Simulation summary

triclinic Sm2Zn(SO4)2(TeO3)2 [P-1] was studied in r²SCAN, where its density of states effective mass for electrons equals 3.6 m₀, its effective density of states for electrons at room temperature equals 1.7e+20 cm^-3, its energy separation to the next conduction band equals 0.26 eV, its m_h* equals 5.3 m₀, its m*_DOS,h equals 7.4 m₀ and its VB effective density of states at room temperature equals 5e+20 cm^-3.

Within r²SCAN, the 193Ir Mössbauer effect in orthorhombic CrIrO4 [Cmmm] is found to have a chemical isomer shift of Ir relative to iridium metal of -0.32 mm/s.

monoclinic Ag3MnBr8 [C2/m] was studied in HSE06, where its calculated E_g equals 0.3 eV.

tetragonal Y3Bi2As [I4/mmm] was studied in r2SCAN+rVV10, where its Y–As nearest-neighbor distance equals 2.88 Å and its Y–Bi nearest-neighbor distance equals 3.08 Å.

Within r²SCAN, monoclinic RuTeSe [P21/c] is found to have a hydrostatic pressure coefficient of the energy gap of 12.6 meV/GPa, a calculated volumetric deformation potential of the energy gap of -1.58 eV, a calculated a_V (lowest direct gap) of -2.37 eV and a bulk modulus −V(∂P/∂V) of 126 GPa.

Within r²SCAN, rhombohedral Na2Pd3In [R-3m] is found to have a bandwidth of hyperbolic dispersion of 0.00 eV and an average interband ε₂ between 800 and 2500 nm of 23.

ScCr2B6 [P6/mmm] was studied in r²SCAN, where its real permittivity ε′ at 633 nm equals 4.3 and its optical dielectric constant (imaginary part, 633 nm) equals 19.

rhombohedral Sr3EuRhO6 [R-3c] was studied in r²SCAN, where its bulk elastic modulus equals 115 GPa.

tetragonal Zr2MnAu [P4/mmm] was studied in r²SCAN, where its magnitude of e²qQ/h at the Mn site equals 8.04 MHz and its highest zero-field quadrupole resonance frequency of the Mn nuclei equals 2.41 MHz.

Within r²SCAN, CuNi3Se6 [R3] is found to have an unscreened plasma energy of the conduction electrons of 3.19 eV, a minimum unscreened plasma energy over polarizations of 3.04 eV, a lowest bulk plasmon energy of 20.50 eV, a −ε_1/ε_2 at 633 nm of 0.41, a fraction of incident sunlight absorbed by an opaque specimen of 34 % and a T_vis of a 10 nm film of 24 %.

Y6PtTe5 [C2/m] was studied in r2SCAN+rVV10, where its elastic stiffness C44 equals 44.2 GPa, its elastic stiffness C55 equals 44.3 GPa, its elastic stiffness C66 equals 35.4 GPa, its elastic stiffness C15 equals -12.0 GPa, its elastic stiffness C25 equals 12.2 GPa and its elastic stiffness C35 equals -0.3 GPa.

Within r²SCAN, Bi2MgInO6 [R3] is found to have a μ_0M_s of 0.086 T.

monoclinic NbNi2TeSe2 [P21/m] was studied in r2SCAN+rVV10, where its Fermi-level DOS projected onto Ni 3d orbitals (per eV per Ni atom) equals 0.90, its Fermi-level DOS projected onto Nb 4d orbitals (per eV per Nb atom) equals 0.44, its Fermi-level DOS projected onto Te 5s orbitals (per eV per Te atom) equals 0.011, its Fermi-level DOS projected onto Te 5p orbitals (per eV per Te atom) equals 0.26 and its Fermi-level DOS projected onto Se 4p orbitals (per eV per Se atom) equals 0.42.

monoclinic NbVGe4 [C2/m] was studied in r²SCAN, where its Fermi-level DOS projected onto Nb 4d orbitals (per eV per Nb atom) equals 0.58, its Fermi-level DOS projected onto V 3d orbitals (per eV per V atom) equals 0.92, its Fermi-level DOS projected onto Ge 4s orbitals (per eV per Ge atom) equals 0.018 and its Fermi-level DOS projected onto Ge 4p orbitals (per eV per Ge atom) equals 0.12.

hexagonal HfZn5 [P-62m] was studied in r²SCAN, where its absorption cross section per particle volume (C_abs/V) for a small sphere immersed in water, 400 to 700 nm equals 12 μm²/μm³ and its absorption cross section per particle volume (C_abs/V) for a small sphere immersed in water, 700 to 1350 nm equals 5.3 μm²/μm³.

orthorhombic RbCuCdF6 [Imma] was studied in r²SCAN, where its average Bader volume per Rb atom equals 26.8 Å3, its average Bader volume per Cu atom equals 6.9 Å3, its average Bader volume per Cd atom equals 14.4 Å3 and its average Bader volume per F atom equals 14.5 Å3.

monoclinic Nd4Cu2O7 [C2/m] was studied in r²SCAN, where its bulk modulus divided by modulus of rigidity equals 2.51, its longitudinal sound velocity equals 5.23 km/s, its transverse speed of sound equals 2.67 km/s, its average sound velocity equals 2.99 km/s, its Θ_D equals 363 K and its minimum lattice thermal conductivity κ_min equals 0.98 W/(m K).

Within r²SCAN, the 193Ir Mössbauer effect in monoclinic CaLa3Ir [C2] is found to have an average Mössbauer isomer shift (IS) referenced to iridium metal of 2.99 mm/s.

orthorhombic NiZnGa [Amm2] was studied in r²SCAN, where its colour parameter L* equals 72, its redness (a*) equals 8, its yellowness (b*) equals 4 and its chroma in the CIE L*a*b* colour space equals 9.

Within r2SCAN+U+rVV10, tetragonal Cs2MnCl5 [I4mm] is found to have a Mn atomic magnetic moment μ(Mn) of 3.72 μB.

hexagonal SrYPt2As2 [P63/mmc] was studied in r²SCAN, where its shear modulus equals 38.4 GPa, its Young's modulus E equals 102 GPa, its ν equals 0.32, its calculated density equals 9.01 g/cm3, its bulk modulus −V(∂P/∂V) equals 89.0 GPa and its universal anisotropy index (5G_V/G_R + K_V/K_R − 6) equals 0.47.

Within r²SCAN, Mg2Ir3Sn [Cmmm] is found to have a bare plasma frequency ω_pl of 5.69 eV, a v_F,rms of 9.85 ×10⁵ m/s, a ρλ of 15.4 ×10⁻¹⁶ Ω m², a lowest plasma frequency ω_p of 5.43 eV, a largest intraband plasma frequency of 5.94 eV and a product of bulk resistivity and mean free path (ρ_0λ) along the optimal axis of 13.8 ×10⁻¹⁶ Ω m².

Within r²SCAN, monoclinic MgNpS3 [P21/m] is found to have an average net Bader charge per Mg atom of 1.70 e, an average net Bader charge per Np atom of 2.06 e and an average net Bader charge per S atom of -1.26 e.

Within r2SCAN+rVV10 shifted to the HSE06 gap, monoclinic VO3H [P21/m] is found to have a direct absorption onset at α = 1 μm⁻¹ of 3.61 eV, a calculated absorption threshold measured from the band-gap energy of 0.16 eV, a direct absorption onset at α = 10 μm⁻¹ of 3.75 eV, an α_direct at λ = 589 nm of 0.00 per μm and an ideal solar cell efficiency η (thickness L = 0.5 μm, direct absorption) of 0.8 %.

Within r²SCAN, LaMgCdGe2 [I-4m2] is found to have an interband part of Im ε(ω) at a photon energy of 0.5 eV of 36, an interband part of Im ε(ω) at a photon energy of 0.75 eV of 27, an interband part of Im ε(ω) at a photon energy of 1 eV of 20, an interband part of Im ε(ω) at a photon energy of 1.25 eV of 21, an interband part of Im ε(ω) at a photon energy of 1.5 eV of 15 and an interband part of Im ε(ω) at a photon energy of 2 eV of 22.

Within r²SCAN, orthorhombic Y2Ga3Sn3 [Pmmm] is found to have an elastic stiffness C11 of 105 GPa, an elastic stiffness C12 of 52.3 GPa, an elastic stiffness C13 of 45.6 GPa, an elastic stiffness C22 of 93.5 GPa, an elastic stiffness C23 of 58.7 GPa and an elastic stiffness C33 of 93.3 GPa.

Within r²SCAN, Zr3(AsO4)4(O2)2 [P-1] is found to have an elastic stiffness C11 of 85.6 GPa, an elastic stiffness C12 of 28.4 GPa, an elastic stiffness C13 of 32.5 GPa, an elastic stiffness C22 of 77.2 GPa, an elastic stiffness C23 of 17.4 GPa and an elastic stiffness C33 of 65.7 GPa.

C9H9Br2CuN2 [C2/m] was studied in r2SCAN+rVV10, where its ΔE_f equals -0.1 eV/atom.

orthorhombic CeV2O5 [Cmcm] was studied in r2SCAN+U, where its V–O nearest-neighbor distance equals 1.88 Å and its Ce–O nearest-neighbor distance equals 2.39 Å.

hexagonal Ta2NiGa3 [P63/mmc] was studied in r²SCAN, where its ΔE_f equals -0.4 eV/atom.

Ca2Rh4PdAs3 [P-4m2] was studied in r²SCAN, where its average Bader volume per Ca atom equals 13.2 Å3, its average Bader volume per Rh atom equals 19.4 Å3, its average Bader volume per Pd atom equals 18.0 Å3 and its average Bader volume per As atom equals 18.7 Å3.

monoclinic ordered BBr0.5Cl2.5 [Pm] was studied in r2SCAN+rVV10 shifted to the HSE06 gap, where its refractive index for 589 nm light polarised parallel to the b-axis equals 1.56, its n (λ = 589 nm, E at 29° to c) equals 1.76 and its 589 nm refractive index along an indicatrix axis inclined at 58° to a equals 1.79.